Calculated properties

tetragonal Na3MnCl5 [No. 140]
functional: HISS
mean electron effective mass: 0.41 electron masses

monoclinic Ga4B2N4AsP [No. 8]
functional: mBEEF
mean electron effective mass: 0.22 electron masses

monoclinic C25H23NSe [No. 5]
functional: r²SCAN+D3(BJ)
remark: doubtful
mean electron effective mass: 2.64 electron masses

CaZn2O3 [Immm], on the lattice of SrZn2O3
functional: mBJ
mean electron effective mass: 0.39 electron masses

3R-molybdenum diselenide [No. 160], +2% [0001] uniaxial strain, lateral dimensions fixed
functional: LDA
mean electron effective mass: 0.58 electron masses
measured: MoSe2 (P63/mmc): electron mass 0.8 m_e (monolayer)

triclinic C7H6N4Se3 [No. 2]
functional: r²SCAN+D4
mean electron effective mass: 1.79 electron masses

triclinic Ag3AuCd2O8 [No. 2], under biaxial strain of -3.6% in the (010) plane, other dimensions fixed
functional: r²SCAN
remark: doubtful
mean electron effective mass: 2.15 electron masses

PbTeO3 [P21/c]
functional: r²SCAN
mean electron effective mass: 0.74 electron masses

rhombohedral Ga4AlInN6 [No. 146]
functional: HLE17
mean electron effective mass: 0.20 electron masses

C10H6O6 [C2/c], at 6 GPa
functional: rVV10
mean electron effective mass: 2.04 electron masses

tetragonal Sr2Ca2AsBiO [No. 107], +1.5% biaxial strain parallel to (110)
functional: r²SCAN
mean electron effective mass: 0.24 electron masses

wurtzite cadmium selenide [No. 186], shear strain of +6.75% between the [11-20] and [0001] directions
functional: HSE
mean electron effective mass: 0.11 electron masses
measured: unstrained CdSe (P63mc): electron mass 0.13 m_e (at Γ)